Calculated properties

Calculations on the (010) Pb₅CdS₆ surface [C2/m, no. 12] (12.3 Å thick film) with SCAN (remark: doubtful: it includes the strain energy of another functional's geometry) yield a surface formation energy of 0.40 J/m².

With r²SCAN+rVV10, we obtain for the (112̄0) In₂AuCoSb₂ surface [R3̄m, no. 166] (8.9 Å thick film) a surface formation energy of 0.91 J/m².

Calculations on the (11-20) surface of Nb4AuAlC2 [P-6m2] (4.7 Å film) with DFT-PBEsol yield a surface formation energy of 2.66 J/m².

With DFT-r2SCAN, we obtain for the (110) surface of SrCa2Al [P4/mmm] (10.7 Å film) a surface formation energy of 0.50 J/m².

With optPBE-vdW, we obtain for the (112̄0) In₄AlAs₃Sb₂ surface [R3m, no. 160] (6.5 Å thick film) (remark: doubtful: it includes the strain energy of another functional's geometry) a surface formation energy of 0.50 J/m².

With DFT-r2SCAN, we obtain for the (100) surface of Cu2GeSTe2 [Imm2] (8.3 Å film) a surface formation energy of 0.33 J/m².

With DFT-HSE06, we obtain for the (001) CaZnAs surface [C2/m, no. 12] (12.7 Å thick film) (remark: doubtful: it includes the strain energy of another functional's geometry) a surface formation energy of 0.45 J/m².

With DFT (LDA), we obtain for the (111) surface of Sc6In2O [Fm-3m] (10.3 Å film) (remark: doubtful: it includes the strain energy of another functional's geometry) a surface formation energy of 1.49 J/m².

Calculations on the (101̄0) Cd₆Se₅Te surface [P31m, no. 157] (6.5 Å thick film) with DFT-r2SCAN yield a surface formation energy of 0.34 J/m².

With WC, we obtain for the (010) surface of Y2RhSi2 [C2/m] (8.3 Å film) (remark: doubtful: it includes the strain energy of another functional's geometry) a surface formation energy of 1.91 J/m².

With HISS, we obtain for the (100) Ti₅Si surface [Cmmm, no. 65] (3.9 Å thick film) (remark: doubtful: it includes the strain energy of another functional's geometry) a surface formation energy of 1.84 J/m².

With DFT-PBEsol, we obtain for the (010) Co₆Ga₅Al surface [Cmmm, no. 65] (6.0 Å thick film) a surface formation energy of 1.83 J/m².